Calculated properties

Crystal & Symmetry & Case & Theory & Remark & E_vac − E_CBM [eV] \\
\hline
LiCrBr₄ & P2/m & two-dimensional (2D) nanosheet, N = 2 layers & HISS & - & 4.94 \\
Na₃GaI₄ & I4/mmm & (100)-oriented surface, 12.8 Å slab & HSE12 & - & 2.03 \\
BaScAuSe₃ & P2₁/m & (010)-oriented surface, 6.1 Å slab & r²SCAN+SOC & - & 3.39 \\
CdGeN2 & I-42d & (110) surface, 6.9 Å film & PBEsol+D3(BJ) & - & 4.57 \\
RbNiBr₃ & P6₃/mmc & (101̄0)-oriented surface, 18.8 Å slab & PBEsol & not the ground state & 4.06 \\
Li2Ba2ThS5 & C2/m & (100) surface, 12.0 Å film & r2SCAN & - & 2.56 \\
TiSnPt₂Se₈ & Cm & two-dimensional (2D) nanosheet, N = 3 layers & rVV10 & doubtful: the reference from which the result counts may be unsound & 5.19 \\
CsYSnCl₆ & P312 & (112̄0)-oriented surface, 3.6 Å slab & r2SCAN & - & 3.24 \\
WSTe & - & two-dimensional (2D) nanosheet & PBEsol & - & 3.71 \\
Ge2Si & P2/m & (100) surface, 10.3 Å film, hydrogen-capped & HSE12s & - & 3.19 \\
SrAl₂Te₄ & - & (100)-oriented film, around 12 Å in thickness, indices relative to the ordered structure's axes & WC & - & 3.51 \\
RbVO3 & Pbcm & (010) surface, 5.7 Å film & r2SCAN & - & 3.07 \\